First-principles data

When the Al5Ni3Pt2(110) surface (P2/m) (8.2 Å film) is calculated with hybrid DFT (HSE06) (remark: doubtful: it includes the strain energy of another functional's geometry), the surface energy is 1.93 J/m2.
We ran DFT-PBEsol on Mn substituting for Al in calcite-type AlBO3 (R-3c) (1 in 8) and found that its net spin moment of the cell is 4 μB and its largest spin moment on one atom is 3.634 μB.